Simulation summary

Crystal; Space group; Theory; Remark; net magnetic moment μ [μB/atom]
cubic AsCaIr; P2₁3; r²SCAN; -; 0.00
monoclinic Cr₂Se₃; C2/m; r²SCAN+rVV10; the magnetic order is undecided; 1.20
2H-Se₂W; -; r²SCAN+rVV10; -; 0.00
orthorhombic B₃V₂; Cmcm; r²SCAN; -; 0.00